{"compound": "MoMg3N4", "space_group": "Pmn2_1, orthorhombic", "method": "TASK", "calculated band-gap energy [eV]": 3.9}
{"compound": "Ge3Ir2Te3", "space_group": "R-3, rhombohedral", "method": "r2SCAN", "enthalpy of formation [eV/atom]": -0.4}
{"compound": "AlZr2N", "space_group": "P6_3/mmc, hexagonal", "method": "linear response in r²SCAN", "λ": 0.38}
{"compound": "SnTi2Hf", "space_group": "Cmcm, orthorhombic", "method": "r2SCAN", "median-to-maximum ratio of the plasma frequencies along the three principal axes": 0.89, "solar absorptance of a flat surface [%]": 46, "daylight transmittance at a film thickness of 200 nm [%]": 0.00, "−ε′/ε″ (555 nm)": 0.00, "reflectance (555 nm) [%]": 51, "reflectance difference between polarizations at 555 nm [points]": 4}